{"formula": "Sr3ZnO4", "sg": "Cmmm, orthorhombic", "xc": "GW (G0W0@r²SCAN)", "calculated lowest direct bandgap [eV]": 4.05, "renormalisation factor Z at the valence-band maximum": 0.75, "Z factor at the conduction band edge": 0.82, "calculated Eg^SOC [eV]": 4.01, "calculated direct band gap with SOC [eV]": 4.04}
{"formula": "BaCoN3", "sg": "C2/m", "xc": "HSE", "calculated lowest direct bandgap [eV]": 2.02}
{"formula": "CsTlHfF6", "sg": "P312, trigonal", "xc": "HSE", "calculated lowest direct bandgap [eV]": 6.42, "calculated Eg^SOC [eV]": 6.03, "calculated direct band gap with SOC [eV]": 6.18}
{"formula": "Ca2V(PO4)(P2O7)", "sg": "P21/c, monoclinic", "xc": "HSE", "calculated lowest direct bandgap [eV]": 3.44}
{"formula": "RbNaMgO2", "sg": "C2/c, monoclinic", "xc": "HSE", "calculated lowest direct bandgap [eV]": 4.26, "calculated Eg^SOC [eV]": 4.25}
{"formula": "CsPbHgBr3", "sg": "C2/m, monoclinic", "xc": "r²SCAN+rVV10", "calculated lowest direct bandgap [eV]": 2.21, "calculated Eg^SOC [eV]": 1.68}
{"formula": "MoSbO5", "sg": "P21/c", "xc": "HSE", "calculated lowest direct bandgap [eV]": 2.43}
{"formula": "monoclinic LiV2(PO4)3", "xc": "HSE", "calculated lowest direct bandgap [eV]": 2.72}